AuSrSbSe3 (space group P21/m, #11), Y_Sr, 1-in-4 replacement
functional: OFR2
electronic density of states near the Fermi level (within about 0.4 eV): 0.167 states/eV per atom

HfPt2Ni (space group P4/mmm)
functional: HSEsol
electronic density of states near the Fermi level (within about 0.4 eV): 0.171 states/eV per atom

Fe4Co3Pd (space group I4/mmm), Ni substituting for Co (next to 4 Co and 8 Fe), 1 in 12
functional: HSE06
electronic density of states near the Fermi level (within about 0.4 eV): 0.318 states/eV per atom
spin polarization around the Fermi energy: -33.42 %
total spin magnetic moment of the cell: 72.78 Bohr magnetons
largest on-site spin moment: 3.341 Bohr magnetons

BiCuPd6 (space group P4/mmm, #123), Pb_Bi, 1-in-4 replacement
functional: BLYP
electronic density of states near the Fermi level (within about 0.4 eV): 0.900 states/eV per atom

Pt2BaAs2 (space group I4/mmm, #139)
functional: vdW-DF-cx
electronic density of states near the Fermi level (within about 0.4 eV): 0.458 states/eV per atom

NiPtIr2La6 (space group R3, #146)
functional: optB88-vdW
electronic density of states near the Fermi level (within about 0.4 eV): 0.798 states/eV per atom

YMg6Ca2 (space group P6/mmm, #191)
functional: HSE06
electronic density of states near the Fermi level (within about 0.4 eV): 0.658 states/eV per atom

Nb2Zr4C3N3 (space group C2/m, #12), Bi_Zr, 1-in-12 replacement
functional: r2SCAN+SOC
electronic density of states near the Fermi level (within about 0.4 eV): 0.265 states/eV per atom

NbPd14Ag (space group P4/mmm)
functional: MS1
electronic density of states near the Fermi level (within about 0.4 eV): 1.061 states/eV per atom

Y8As4P3S (space group R-3m, #166), Se_P, 1-in-6 replacement
functional: r2SCAN
electronic density of states near the Fermi level (within about 0.4 eV): 0.190 states/eV per atom

Sn4Ge6SiC (space group Cm, #8)
functional: r2SCAN
electronic density of states near the Fermi level (within about 0.4 eV): 0.103 states/eV per atom
Hill shear modulus: 43.59 GPa
Young's modulus E in the Hill approximation: 107.3 GPa
ΔE_mix vs. Imm2 Sn2Ge3C and Imm2 Sn2Ge3Si: 9.769 meV atom⁻¹
νH: 0.231
longitudinal sound speed in the polycrystalline material: 4.769 km/s

MnZr2Hf6 (space group P-62m, #189), Y_Zr, 1-in-6 replacement
functional: PBEsol
electronic density of states near the Fermi level (within about 0.4 eV): 1.138 states/eV per atom

MgSc2TaN4 (space group P2/m), Mo substituting for Ta, 1 in 4
functional: r2SCAN
electronic density of states near the Fermi level (within about 0.4 eV): 0.166 states/eV per atom

Bi3Sc9C2N (space group P-3m1, #164)
functional: optB88-vdW
electronic density of states near the Fermi level (within about 0.4 eV): 0.770 states/eV per atom

TiInTl2Cl6 (space group R-3, #148), Pt_Ti, 1-in-4 replacement
functional: PBEsol
electronic density of states near the Fermi level (within about 0.4 eV): 0.403 states/eV per atom
spin polarization around the Fermi energy: 65.35 %
largest on-site spin moment: 0.646 Bohr magnetons

Cr3C2 (space group Cmcm, #63), Sb_Cr (site 1 of 2), 1-in-18 replacement
functional: r2SCAN
electronic density of states near the Fermi level (within about 0.4 eV): 0.749 states/eV per atom